Calculated properties

compound & space group & system & functional & remark & result \\
\hline
amorphous 2:1:3 indium-gallium-zinc oxide & - & In atom (bonded to 6 O; to 5 O without the defect; 3.62 Å from the defect) at interstitial H (charge -1; as H on metal; nearest metals Zn at 1.7 Å, In at 1.9 Å, Zn at 2.9 Å, Zn at 3.4 Å and Ga at 3.5 Å) & HSE06 on r²SCAN geometries & such values missed their lab check, which had only other elements; a learned potential made the glass; usually not the lowest form at this charge; includes a lasting rearrangement of the glass & C_Q (e²qQ/h) of ¹¹⁵In -232 MHz \\
ordered In$_{0.25}$Al$_{0.75}$P & No. 215 & Cr$_{Al}$ defect, an ordered alloy & DFT-HSE06 & a charge may not be stable; this method missed its lab check & lowest value of q among the stable charge states -2 e \\
RhAl & Pm-3m & Ti migration by the vacancy mechanism, on Rh's site, paired with a vacancy of Rh & DFT-r2SCAN & - & Bader charge on Ti in the most stable configuration 0.95 e; m_Ti, lowest-energy state 1.14 μB; relaxation volume in the lowest-energy state 1.1 Å³; shortest Ti–Al interatomic distance in the most stable configuration 2.64 Å; shortest Ti–Rh interatomic distance in the most stable configuration 2.95 Å \\
gaseous MoMe6 & - & name: hexamethylmolybdenum & binary-encounter-Bethe (BEB) theory on G0W0 levels//ωB97X-D3(BJ) & not checked against measurements & total electron impact ionisation cross-section at 70 eV 27.4 Å²; total electron impact ionisation cross-section at 100 eV 26.3 Å²; total electron impact ionisation cross-section at 200 eV 20.4 Å²; total electron impact ionisation cross-section at 500 eV 11.7 Å²; total electron impact ionisation cross-section at 1000 eV 7.06 Å² \\
Mo & No. 229 & ordered substitutional alloy with Ag occupying 1/16 of the Mo sites, neutral Mo15Ag cell of symmetry Pm-3m, in tension along [100], other stresses relaxed & DFT-r2SCAN & not checked against measurements; earlier instabilities weren't tested & ideal strength in tension (first peak of the true stress vs. strain curve) 23.1 GPa; ε$_{eng}$ at peak tensile stress 12.5 %; relative change in theoretical tensile strength σ$_{th}$ vs. the pure host -26.9 % \\
ordered Ga$_{0.75}$Al$_{0.25}$P & No. 215 & Sb$_{Ga}$ defect, an ordered alloy & DFT-r2SCAN & - & closest antimony–phosphorus distance, charge state 0 2.61 Å; displacement of Sb from the lattice site in charge state 0 0.17 Å \\
OsSi & No. 221 & free-standing (110) slab, 0.62 nm thick,, 3 atomic layers & DFT-r2SCAN & - & DOS at E$_{F}$ 0.492 states/(eV atom) \\
O_i near the a-HfO$_{2}$/a-Al$_{2}$O$_{3}$ interface & - & 3.2 Å into the amorphous HfO2 from interface 2, bonded to 1 Al + 1 Hf + 1 O at charge +2, bonded to 1 Al + 2 Hf at charge -2 & HISS & one site in one model; the same calculation in HSE06 missed its lab check & defect level (+1/0) above E$_{V}$ of a-HfO$_{2}$ 1.71 eV \\
clean GaP(110) & - & etch step (*P)2(*PH)GaCl → the surface without it + GaCl(g) (GaCl leaving; once the site has reacted with 1 HCl), 1.25 nm² cell & r²SCAN+rVV10 & not checked against measurements; a spin crossing wasn't calculated; it's only for a move to another site; the saddle may be that of another motion & overall activation energy with desorption included, taken as the largest climb from any state to a later one 3.31 eV \\
CoSi$_{2}$ thermal ALD (Co(TMEDA)Cl$_{2}$ → SiH$_{2}$Cl$_{2}$) on Co/Si-terminated CoSi$_{2}$(110) & - & doses: 10 Pa for 2 s then 100 Pa for 10 s, with 5 s purges, tmeda: tetramethylethylenediamine & a mean-field microkinetic model on rev-vdW-DF2 (worse than guessing on published processes) & this model missed its lab check; growth from the precursor alone may be false; the model has no sink for the precursor's carbon, so any that stays limits growth; some by-products' volatility is assumed; saturation is unsure, as dense layers rebuild the surface; self-limited growth, with solid C favoured; the amount may depend on the film's assumed reach & net per-cycle Co growth at 200 °C 6.0 atoms/nm²; net per-cycle Si growth at 200 °C 12 atoms/nm²; net per-cycle Co growth at 400 °C 21 atoms/nm²; net per-cycle Si growth at 400 °C 42 atoms/nm² \\
monoclinic HfO2 & P21/c & Si on Hf's site next to Y on Hf's site, charge -1 & DFT-r2SCAN & such values missed their lab check & initial-state O 1s core-level binding energy shift relative to the pristine crystal for an atom 0.5 Å from the defect center 0.03 eV; initial-state O 1s core-level binding energy shift relative to the pristine crystal for an atom 2.6 Å from the defect center -0.46 eV; O 1s binding energy shift from the defect-free crystal in the initial-state approximation, for one atom 2.7 Å from the defect centre (lower value of 2 site types at this distance) -0.07 eV; O 1s BE(defective) − BE(pristine), initial state only, single atom, higher-valued of 2 kinds of site at 2.7 Å from the defect centre 0.48 eV; O 1s binding energy shift from the defect-free crystal in the initial-state approximation, for one atom 2.8 Å from the defect centre (lower value of 2 site types at this distance) -0.53 eV; O 1s BE(defective) − BE(pristine), initial state only, single atom, higher-valued of 2 kinds of site at 2.8 Å from the defect centre 0.45 eV \\
GaN & - & Be$_{i}$-Mn$_{Ga}$ pair, charge +2, Cs symmetry, local vibrational mode: the 7th highest of 7, in a phonon gap & DFT-r2SCAN & - & lesser of the fractional contributions to the mode kinetic energy from the 2 Ga neighbours 2.27 Å away from the Be of the defect 0.02 \\
In-Zn-O in the amorphous phase (In:Zn at. ratio 2:1) & - & O atom (bonded to 4 In; 3.84 Å from the defect) at interstitial H (charge -1; as a hydroxyl; nearest metals In at 2.4 Å, In at 2.7 Å, In at 2.7 Å, In at 3.3 Å and In at 3.4 Å) & DFT-r2SCAN & such values missed their lab check; a learned potential made the glass; it may ionize in a larger cell; metals trap two of the electrons, and in HSE06 such forms are almost never as stable as charge +1 & oxygen-17 quadrupolar coupling C_Q -0.57 MHz; η (EFG) 0.60 \\
amorphous 1:3:6 indium-gallium-zinc oxide & - & hydroxyl's O at an O vacancy holding two H (charge +2) & LAK on r²SCAN geometries & such values missed their lab check; a learned potential made the glass; some sites aren't minima in HSE06; some sites include a lasting rearrangement of the glass & average absolute ¹⁷O quadrupole coupling constant C_Q for 8 sites 5.66 MHz; ¹⁷O NMR quadrupolar coupling magnitude abs(C_Q), lowest of 8 sites 4.61 MHz; greatest magnitude of C_Q = e²qQ/h for ¹⁷O among 8 sites 7.19 MHz; SD (1σ) of abs(C_Q) for ¹⁷O over 8 sites 0.94 MHz \\
hexagonal GeO$_{2}$ & - & Pd$_{Ge}$ defect, in the growth that favours it most, with chemical potentials relative to the elements of -0.08 eV for Pd and -3.08 eV for Ge & r²SCAN with HSE06 band edges & not converged with the cell's size; an unsure finite-size correction; not checked against measurements & formation energy E$_{f}$ of the defect with charge +4 for a Fermi level at the top of the valence band 0.27 eV; formation energy E$_{f}$ of the defect with charge +3 for a Fermi level at the top of the valence band 0.30 eV \\
bare C54-TiSi2(001) & - & Cl atom (in Cl2MoO; bonded to Mo, and to Ti of the surface; Cl-Mo 2.41 Å, Cl-surface Ti 2.46 Å) of reacted MoOCl4 (split into Cl2Mo (on Si and Ti), O (on Si and Ti) and 2 × Cl (on Ti)), coverage 0.64 per nm² & r²SCAN ΔSCF on r²SCAN+rVV10 geometries & its lab check passed, but had no case like this; the thin slab distorts; the surface is metastable, as it has a lower form; other products may be lower & Cl 2p3/2 BE (vs. E$_{F}$, one-point calibration to experiment) 198.98 eV \\
hydrogen-passivated Si$_{0.5}$Ge$_{0.5}$(100)-2×1 surface with a single H bonded to every dimer atom & - & etch step (*Ge)(*Si)(*SiH)GeH + H2O(g) → (*Si)(*SiH)GeH(OH) + *GeH (H2O breaking the Ge-Ge back bond), at the Ge that starts bonded to H at 1.54, Si at 2.40, Si at 2.46 and Ge at 2.44 Å, whose 2.44 Å bond breaks, 1.22 nm² cell & RPBE//r²SCAN+rVV10 & r2SCAN+rVV10 missed its lab check on barriers; one random arrangement of the alloy & E(TS) − E(adsorbed reactants) 1.81 eV; energy of the transition state with respect to the infinitely separated reactants 1.88 eV; back-reaction barrier 0.68 eV; E$_{a}$,overall (largest value of later-state energy minus earlier-state energy) 1.88 eV \\
TiRu & No. 221 & F$_{i}$ defect, most stable site, F next to 2 Ru and 4 Ti, F taken from F2 gas & DFT-r2SCAN & not checked against measurements & solution energy without ZPE correction 0.62 eV; dissolution energy including zero-point vibrational energy 0.64 eV \\
alpha-Ga$_{2}$O$_{3}$ & - & P$_{O}$ defect, charge +5, P relaxed off the site, like an interstitial beside a vacancy, no free-carrier scattering, 1e20 defects/cm³ & r²SCAN + T-matrix and Boltzmann transport & this method missed its lab check on dopants that give free carriers; the defect's scattering is probably a little low & ⟨τ$_{ph}$-def⁻¹⟩ at 1.5 THz 23 ns⁻¹; ⟨τ$_{ph}$-def⁻¹⟩ at 2 THz 93 ns⁻¹; ⟨τ$_{ph}$-def⁻¹⟩ at 3 THz 390 ns⁻¹; ⟨τ$_{ph}$-def⁻¹⟩ at 4 THz 260 ns⁻¹; ⟨τ$_{ph}$-def⁻¹⟩ at 6 THz 250 ns⁻¹; ⟨τ$_{ph}$-def⁻¹⟩ at 8 THz 280 ns⁻¹ \\
Ge dangling bond backed by Si_2Ge, with added O, in the interface region of SiO$_{2}$ on a strain-relaxed Si$_{0.5}$Ge$_{0.5}$(001) substrate & - & 0.9 Å into the Si0.5Ge0.5 from interface 1 & DFT-HSE06 & one site in one model; the site was built around H, so may be tight; a lower structure may be missing; the passivant also bonds to other atoms; its rebonding leaves an atom further out short of a bond; not checked against measurements & E$_{b}$(O) at constant q = +1 (vs. free O atom, E$_{b}$ > 0 means bound) 6.50 eV; E$_{b}$(O) at constant q = 0 (vs. free O atom, E$_{b}$ > 0 means bound) 6.05 eV; E$_{b}$(O) at constant q = -1 (vs. free O atom, E$_{b}$ > 0 means bound) 5.58 eV; energy cost of removing the bound O as a free atom with the Fermi energy at the valence band edge E$_{v}$ of Si$_{0.5}$Ge$_{0.5}$ 6.10 eV; energy gain on capture of a neutral O atom from vacuum (Fermi level at the centre of the Si$_{0.5}$Ge$_{0.5}$ gap, positive if exothermic) 5.89 eV; oxygen binding energy referenced to the isolated atom in the n-type limit (Fermi energy at the CBM of Si$_{0.5}$Ge$_{0.5}$, positive if favorable) 5.58 eV \\
otherwise clean GaN(10-10) & - & reaction H* + H* → H2(g) (recombinative desorption) at two bonded surface atoms (B-H and N-H), 1.32 nm² cell & r²SCAN+rVV10 & - & ΔE$_{ZPE}$ of activation -0.18 eV; ZPE(separated products) − ZPE(initial state) -0.30 eV \\
theta-Al$_{2}$O$_{3}$ & - & Mg$_{Al}$-Mg$_{Al}$ pair, in its lowest form at each charge & HSEsol & the pair may not be bound; the supercell may bias an open shell's anisotropy; not checked against measurements & dΔE_f/dε for (001) in-plane biaxial strain (positive in tension), q = -1, ε$_{F}$ = 0 at the VBM -243 meV/%; formation energy change per unit tensile strain under [100] uniaxial stress, q = -1, E$_{F}$ at the valence band maximum -47 meV/% \\
In-Ga-O in the amorphous phase (In:Ga at. ratio 2:1) & - & Ga atom (bonded to 4 O; 3.95 Å from the defect) at an O vacancy (charge +2; the missing O was bonded to 2 In and 2 Ga; nearest metals In at 2.1 Å, Ga at 2.2 Å, In at 2.2 Å, Ga at 2.5 Å and Ga at 3.7 Å) & LAK on r²SCAN geometries & such values missed their lab check; a learned potential made the glass & gallium-71 quadrupolar coupling C_Q 23.6 MHz \\
H$_{3}$O⁺-mediated Sn–O bond hydrolysis in Sn(OH)F$_{2}$–OSn(OH)$_{3}$ (SnO$_{2}$ cluster model) in aqueous solution & - & 3 further explicit waters, etchant at 1 mol/L, hydrolysis & r²SCAN-D4/SMD//B3LYP-D4 & this method missed its lab check; the change with temperature is unreliable; the metal has fewer neighbors than in many solids, so may react far more easily than its film; the metal may hold too few waters; ωB97M-V's barriers on metals are below measured ones; forms with a further bridge, which can be much lower, were left out & log10 of the reaction rate per bond in 1/s from the Eyring equation at 80 °C with 1 M etchant 3.5; log10 of the reaction rate per bond in 1/s from the Eyring equation at 160 °C with 1 M etchant 5.1 \\
ordered Hf$_{0.5}$Zr$_{0.5}$O$_{2}$ & No. 7 & Si$_{Hf}$-Mg$_{Hf}$ pair, polar orthorhombic phase, Hf and Zr in alternate (001) planes, charge -2, C1 symmetry, atom: the defect's Si, with 4 O, 1 Zr and 1 Mg as neighbours & DFT-r2SCAN & - & highest single-atom vibrational wavenumber with all other atoms frozen 728 cm-1; single-atom vibrational frequency along the axis of intermediate stiffness with all other atoms frozen 631 cm-1; single-atom vibrational frequency in the softest direction with all other atoms frozen 535 cm-1 \\
regular-density glassy SiO$_{2}$ (structure created by bond switching) & - & reaction Si-O + HCl → Si-Cl + H-O of one molecule with one Si-O bond, at one 1.62 Å bond picked as typical, with the attacked Si bonded to 4 O, and the leaving O to 2 Si at an angle of 127° to the bond, in the product & r²SCAN+rVV10 & the glass is a bond-switching model & Si–O distance (attacked atom to leaving atom) 4.02 Å; distance from the molecule-derived Cl to the attacked Si site 2.06 Å; r(Cl_mol···H_transferred) 2.41 Å; internuclear distance r from the migrating H to the leaving-group O 0.96 Å \\
the reaction IrCp(CO)2* → Ir(CO)2* + (Cp)* on Ir(111) precovered with 5.6 CO per nm² & - & 1.61 nm² cell & optB88-vdW//rev-vdW-DF2 & the same calculation in rev-vdW-DF2 missed its lab check on clean surfaces' barriers; an adsorbate's ring lies on the surface, and has nearly left its metal & reaction barrier measured from the adsorbed reactant 0.53 eV \\
Mo diffusion along the coincidence interface of Ru(0001) with Ta-terminated WC-type TaN(0001) & - & matched at 16:13 surface cells, rotated by 13.9°, TaN strained by 2.2% and 2.2% & DFT-r2SCAN & this method missed its lab check; an idealized interface; metastable, as the host can rebuild around the defect & Q ∥ [2-1-10] (incl. any defect formation) 4.16 eV; Q ∥ [01-10] (incl. any defect formation) 4.16 eV; activation energy in the easiest direction minus the bulk value -1.10 eV; E$_{a}$,gb(min) − E$_{a}$,bulk + ΔE$_{seg}$ -1.22 eV \\
C & No. 227 & Hg$_{C}$ defect, charge -1, spin 1/2, about C3v symmetry, nucleus: C with 4 C at 1.49 to 1.57 Å, 1.49 Å from the atom with the most spin, mean of 3 alike & r²SCAN on HSE06 geometries & in a test radical the isotropic part was over 25% off the all-electron value & ¹³C Fermi contact term a -19.4 MHz; ¹³C anisotropic hyperfine parameter b (A∥ = a + 2b) -0.74 MHz \\
In-Zn-O in the amorphous phase (In:Zn at. ratio 1:3) & - & O atom (bonded to 2 In and 2 Zn; 3.33 Å from the defect) at interstitial H (charge +1; as a hydroxyl; nearest metals Zn at 2.3 Å, Zn at 2.5 Å, Zn at 2.5 Å, Zn at 2.5 Å and In at 2.6 Å) & LAK on r²SCAN geometries & such values missed their lab check; a learned potential made the glass & oxygen-17 quadrupolar coupling C_Q 1.08 MHz \\
interstitial H near the interface of GeO2 on Ge(001) & - & 0.3 Å into the amorphous GeO2 from interface 2, bonded to 1 O at charge +1, bonded to 1 Ge at charge -1, Fermi level at the VBM of Ge, against H2 molecules & HISS & one site in one model; not checked against measurements & E$_{form}$(q = +1) -0.39 eV \\
cubic Sc2O3 & Ia-3 & vacancy of Sc, on the Sc site with 6 O neighbours at a mean 2.12 Å, net spin 1 μB at charge 0 and 0 μB at charge -1 & DFT-HSE06 & one charge is never the lowest (negative U); such values missed their lab check & free-to-bound emission linewidth at 0 K (electron capture in charge state 0) 0.69 eV \\